Calculated properties

| Compound | Symmetry | System | Theory | Remark | Result |
|---|---|---|---|---|---|
| an isolated pair of neutral Al and Cr atoms | - | lowest electronic state found, relative to the separate atoms | scalar-relativistic r2SCAN | not checked against measurements | interaction energy at a separation of 1.6 Å 5.314 eV; interaction energy at a separation of 1.8 Å 1.949 eV; interaction energy at a separation of 2 Å 0.236 eV; interaction energy at a separation of 2.2 Å -0.557 eV; interaction energy at a separation of 2.4 Å -0.921 eV |
| the gas-phase dissociative ionization e⁻ + CH2=CF → CF⁺ + CH2 + 2 e⁻ | - | parent molecule: 1-fluorovinyl radical | r2SCAN-D4//ωB97X-D3(BJ) | not checked against measurements | thermodynamic threshold (T = 0 K) 14.80 eV |
| silicon-doped Hf<sub>0.5</sub>Zr<sub>0.5</sub>O<sub>2</sub> in the polar Pca2_1 phase, Si on 6.25% of cation sites | - | epitaxial constraint: polar phase (001), biaxial strain 0%, orientation of lowest energy for this phase, 1 SQS, Hf<sub>15</sub>Zr<sub>15</sub>Si<sub>2</sub>O<sub>64</sub> | r2SCAN+rVV10 | not checked against measurements | shortest edge length of the pseudo-cubic unit cell 5.023 Å; intermediate pseudocubic lattice parameter 5.030 Å; longest pseudocubic axis 5.294 Å |
| outdiffusion of hydrogen at the NiSi<sub>2</sub>(111) surface with Si termination | - | hydrogen at 2.0 atoms/nm², resurfacing from the most favorable site at most 2.58 Å deep to the most favorable surface site, quantum tunneling not included | rev-vdW-DF2 + harmonic transition-state theory | not checked against measurements | decimal logarithm of the rate constant k in reciprocal seconds at 200 °C 10.8; decimal logarithm of the rate constant k in reciprocal seconds at 300 °C 11.3; decimal logarithm of the rate constant k in reciprocal seconds at 400 °C 11.6 |
| Ru(C<sub>2</sub>H<sub>5</sub>)(CO)<sub>2</sub>(ads) → Ru(CO)<sub>2</sub>(ads) + C<sub>2</sub>H<sub>5</sub>(ads) on Ru(10-15) | - | - | RPBE//rev-vdW-DF2 | this method puts whole depositions too far uphill | energy change of the surface reaction, each species adsorbed on its own -0.38 eV |
| the gas-phase dissociative ionization e⁻ + SiClI2 → SiClI⁺ + I + 2 e⁻ | - | - | B2GP-PLYP-D3(BJ)//ωB97X-D3(BJ) | not checked against measurements | thermodynamic threshold (T = 0 K) 10.53 eV |
| a-InGaZnO<sub>4</sub> obtained at a quenching rate of 3 K ps⁻¹ | - | O atom (bonded to 2 Ga and 1 Zn; 3.21 Å from the defect) at interstitial H (charge -1; as H on metal; nearest metals Ga at 1.6 Å, Zn at 1.8 Å, Zn at 2.5 Å, Ga at 2.6 Å and Zn at 2.7 Å) | LAK on r2SCAN geometries | such values missed their lab check; a learned potential made the glass; usually not the lowest form at this charge | electric quadrupole coupling constant C_Q of the O-17 nucleus 5.37 MHz |
| tetragonal (P42/nmc) Hf<sub>0.5</sub>Zr<sub>0.5</sub>O<sub>2</sub> co-doped with 6.25 at.% Gd and 6.25 at.% Ta (cation basis) | - | relaxed lattice parameters and positions (zero stress), one Hf<sub>14</sub>Zr<sub>14</sub>Gd<sub>2</sub>Ta<sub>2</sub>O<sub>64</sub> SQS, no configurational averaging | r2SCAN meta-GGA | the same calculation in r2SCAN+rVV10 missed its lab check; the tetragonal cell is distorted, and is tetragonal only on average; linear only in small fields | direction-averaged clamped-strain static permittivity 54.4; ε<sub>min</sub>^S (static, smallest principal value) 19.6; intermediate principal low-frequency dielectric constant at constant strain, ionic plus electronic 63.2; maximum principal value of the clamped static dielectric tensor (constant strain) 80.5 |
| amorphous Ga-Zn oxide (Ga:Zn = 1:5) | - | Zn atom (bonded to 3 O and 1 H; to 4 O without the defect; 1.90 Å from the defect) at an O vacancy holding one H (charge +1; as H on metal; the missing O was bonded to 4 Zn; nearest metals Zn at 1.8 Å, Zn at 1.9 Å, Zn at 1.9 Å, Zn at 2.7 Å and Ga at 3.8 Å) | LAK on r2SCAN geometries | such values missed their lab check; a learned potential made the glass | ⁶⁷Zn C_Q -23.1 MHz |
| 3-layer stack of GaSe in AbbA CaaC AccA stacking | - | site letters run upward through the stack, cations lowercase and anions uppercase | HSE06-D3(BJ) on r2SCAN+rVV10 geometries | not checked against measurements | ΔV (top vacuum − bottom vacuum) 14.9 mV; out-of-plane dipole moment per unit area P_2D (positive upward) 0.132 pC/m |
| Ta | Im-3m, #229 | free-standing 1.17 nm thick (110) film, 5-atomic-layer-thick film | PBEsol on rescaled r2SCAN geometries | this method missed its lab check on elements' work functions | WF 4.83 eV |
| gas-phase dissociative electron attachment e⁻ + AlMePh → AlMe + Ph⁻ | - | - | ωB97M-V//ωB97X-D3(BJ) | not checked against measurements | thermodynamic threshold (T = 0 K) 1.08 eV |
| two-atom system of uncharged B and O in free space | - | CM-frame energies, classical scattering off the repulsive wall of the lowest electronic state found | scalar-relativistic PBE0 | not checked against measurements | momentum-transport cross section for collisions at 100 eV 1.13 Å²; momentum-transport cross section for collisions at 300 eV 0.561 Å²; momentum-transport cross section for collisions at 1000 eV 0.195 Å²; momentum-transport cross section for collisions at 3000 eV 0.0628 Å² |
| cyclo[C(CH<sub>2</sub>CH<sub>3</sub>)(SiCl)CHCHCHCH] on Ru/Si-terminated CsCl-type RuSi(110) | - | - | rev-vdW-DF2 | this method missed its lab check | formation energy relative to CH<sub>4</sub>(g), SiH<sub>4</sub>(g), HCl(g) and H<sub>2</sub>(g) 4.37 eV |
| amorphous In2O3 | - | In atom (neighbours O at 2.04, 2.11, 2.11, 2.14 and 2.17 Å; nearest metal In at 3.10 Å; 2.07 Å from the defect) at an O vacancy (charge +2; the missing O was bonded to 3 In; nearest metals In at 2.1 Å, In at 2.1 Å, In at 2.3 Å, In at 3.5 Å and In at 3.6 Å) | LAK ΔSCF on r2SCAN geometries | not checked against measurements; a learned potential made the glass; includes a lasting rearrangement of the glass; without the cell's charged background, about 0.2 eV higher per unit of positive charge | ΔE<sub>B</sub>(In 3d) with respect to the pristine-film In average -0.19 eV |
| gaseous HfCpMe | - | name: (cyclopentadienyl)(methyl)hafnium | r2SCAN-D4//ωB97X-D3(BJ) | - | singlet-to-triplet electronic energy change -0.01 eV |